Within PET-OMat-S (machine-learned potential), Ag4TiTe4 (#121) is found to have a mean atomic volume of 30.1 Å³/atom.
Within WC, LiAgAl2Se4 (#121) is found to have a me* of 0.21 mₑ.
CsHSe (Pm) was studied in PBE0, where its computed lowest direct bandgap equals 4.255 eV.
Within PBEsol, RhAu (#70) is found to have a computed band-gap energy of 0.00 eV.
Cd3MgSe2Te2 (#156) was studied in PBEsol, where its incompressibility equals 44 GPa.
LuAl (Pm-3m) (+1.6% uniaxial strain along [001]) was studied in HSE06, where its computed band-gap energy equals 0.00 eV.
Within HSEsol, Al5PAs4 (I-4m2) is found to have a computed lowest direct bandgap of 2.168 eV.
Nb3AlC (Pm-3m) was studied in r2SCAN, where its ρ_calc equals 6.686 g/cm³, its mean nearest-neighbour distance equals 2.322 Å, its unit-cell parameter a equals 4.289 Å and its ⟨dNN⟩ (Nb site, 2-fold coordination) equals 2.145 Å.
Within r2SCAN, Cd5S2Se2Te (#119) (remark: without LO-TO splitting) is found to have a highest Γ-point phonon frequency of 265 cm-1.
Li6S2Se (#139) (biaxially strained by +1.5% in the (001) plane, cell otherwise fixed) was studied in PBEsol, where its strain energy Es equals 2.140 meV atom⁻¹ and its average in-plane stress (tensile positive) equals 1.399 GPa.
Cs3SO4Cl (#215) was studied in HSE06+BSE, where its binding energy of the lowest zero-momentum exciton equals 1.299 eV and its RI at 589 nm (incl. excitons) equals 1.630.
Within PBEsol, AgVO3 (R-3c) is found to have a mean density of states in a window of roughly ±0.2 eV centred on EF of 0.455 states/eV per atom.